DFT results

bare TiN(100) slab, reaction [C6H6N]* + Si2Cl6 → Cl* + [C6H6N]Si(SiCl3)Cl2 at a full inhibitor layer of aniline (bound by aniline → C6H6N* + ½ H2; 4.5 per nm²), 1.78 nm² surface unit cell
functional: optB88-vdW//r2SCAN+rVV10
remark: not checked against measurements; its electronic state is in doubt; other bonds change too
final-state energy with products adsorbed, relative to reactants at infinite separation: -0.83 eV

amorphous SiO2 with 4.1 OH per nm², reaction Mo(MeCp)(CO)2(NO) → Mo(MeCp)(CO)(NO)* + CO (Mo(MeCp)(CO)2(NO) = dicarbonyl(methylcyclopentadienyl)(nitrosyl)molybdenum) at a full inhibitor layer of bis(dimethylamino)dimethylsilane (bound by SiMe2(NMe2)2 + H* → SiC4H12N* + C2H7N; 2.1 per nm²), 1.45 nm² cell
functional: rev-vdW-DF2//r2SCAN+rVV10
remark: not checked against measurements; one patch of a glass that a learned potential made; the slab has a lower form
final-state energy with products adsorbed, relative to reactants at infinite separation: 1.69 eV

bare tungsten(110), reaction Ru(acac)3 → Ru(acac)2* + acac* (Ru(acac)3 = tris(acetylacetonato)ruthenium), 1.48 nm² surface unit cell
functional: rev-vdW-DF2//r2SCAN+rVV10
remark: not checked against measurements; a structure isn't fully relaxed
final-state energy with products adsorbed, relative to reactants at infinite separation: -6.59 eV

bare a-HfO2, reaction [C4H9S]* + Ru(tmm)(CO)3 → [C4H9S]Ru(tmm)(CO)2* + CO (Ru(tmm)(CO)3 = tricarbonyl(trimethylenemethane)ruthenium) at a full inhibitor layer of butanethiol (bound by BuSH → C4H9S* + H*; 0.8 per nm²), 1.19 nm² surface unit cell
functional: optB88-vdW//r2SCAN+rVV10
remark: not checked against measurements; one patch of a glass that a learned potential made
final-state energy with products adsorbed, relative to reactants at infinite separation: -0.52 eV
energy of the separated products relative to the separated reactants: -0.22 eV

bare copper(111), reaction AlH3(NMe3) → AlH3* + NMe3* (AlH3(NMe3) = trihydrido(trimethylamine)aluminium) at a full inhibitor layer of butanethiol (bound by BuSH → C4H9S* + ½ H2; 6.1 per nm²), 1.48 nm² surface unit cell
functional: r2SCAN+rVV10
remark: not checked against measurements; includes a rearrangement of the surface; other bonds change too; the inhibitors move aside, over an unknown barrier
final-state energy with products adsorbed, relative to reactants at infinite separation: -0.28 eV

bare ruthenium(0001), reaction Cu(hfac)2 → Cu(hfac)* + hfac* (Cu(hfac)2 = bis(hexafluoroacetylacetonato)copper), 1.57 nm² surface unit cell
functional: r2SCAN+rVV10
remark: not checked against measurements
final-state energy with products adsorbed, relative to reactants at infinite separation: -4.77 eV